Computed values

Task: estimate the r2SCAN+rVV10 result for Sr2La2CoRh [Amm2] (1 + 1 superlattice).
Answer: DOS within ~0.4 eV of E_F 0.926 states/eV per atom